DFT results

Task: estimate the r2SCAN result for SnGe2SiO8 (No. 44) (at 4 GPa).
Answer: maximum first-shell Si–neighbour separation r_max 1.838 angstrom and change in cell volume -1.558 %

Task: estimate the LDA result for TaSiC2 (No. 6) (+1% biaxial strain in the (001) plane).
Answer: maximum first-shell Si–neighbour separation r_max 1.991 angstrom and ε_⊥ (normal to the (001) plane) -0.821 %

Task: estimate the PBE result for Ni4GeSi3 (No. 6) (+0.8% biaxial strain in the (001) plane).
Answer: maximum first-shell Si–neighbour separation r_max 2.768 angstrom and ε_⊥ (normal to the (001) plane) -0.849 %

Q: What does PBE give for ZrTiSi2 (No. 11) (+0.5% biaxial strain in the (010) plane)?
A: The maximum first-shell Si–neighbour separation r_max is 2.879 angstrom and the ε_⊥ (normal to the (010) plane) is -0.371 %.

Q: What does PBEsol give for Ti2PdNiSi4 (No. 6) (+3.6% uniaxial strain along [001])?
A: The maximum first-shell Si–neighbour separation r_max is 3.056 angstrom and the avg. transverse strain ε_T is -1.178 %.

Q: What does PBEsol give for PdNiSi2 (No. 11) (-0.75% biaxial strain in the (001) plane)?
A: The maximum first-shell Si–neighbour separation r_max is 2.728 angstrom and the ε_⊥ (normal to the (001) plane) is 0.566 %.

Task: estimate the r2SCAN result for TaGeSi (No. 43) (+1% uniaxial strain along [100]).
Answer: maximum first-shell Si–neighbour separation r_max 3.311 angstrom and avg. transverse strain ε_T -0.216 %

Task: estimate the r2SCAN result for SiGe5N8 (Pm) (-1.5% biaxial strain in the (001) plane).
Answer: maximum first-shell Si–neighbour separation r_max 1.762 angstrom and ε_⊥ (normal to the (001) plane) 1.160 %

Q: What does PBEsol give for ZnSiO3 (No. 72) (-2% biaxial strain in the (100) plane)?
A: The maximum first-shell Si–neighbour separation r_max is 1.630 angstrom and the ε_⊥ (normal to the (100) plane) is -0.430 %.

Q: What does PBE give for SnSiO4 (Pmn21)?
A: The maximum first-shell Si–neighbour separation r_max is 1.921 angstrom.

Q: What does PBE give for GeSi2O6 (No. 5) (-1.2% uniaxial strain along [100])?
A: The maximum first-shell Si–neighbour separation r_max is 1.637 angstrom and the avg. transverse strain ε_T is 0.190 %.

Task: estimate the r2SCAN result for NbW2MoSi8 (No. 65) (+3% biaxial strain in the (100) plane).
Answer: maximum first-shell Si–neighbour separation r_max 2.739 angstrom and ε_⊥ (normal to the (100) plane) -0.913 %